Calculated properties

When Cd1 Mg4 O5 (I-4m2, tetragonal) (+6.75% shear, axes [001] and [100]) is calculated with r2SCAN, the static dielectric constant is 7.
We ran r2SCAN on Mg5 Se1 Te4 (I-4m2, tetragonal) ((001) in-plane biaxial strain of -3%, no out-of-plane cell relaxation) and found that its static dielectric constant is 7.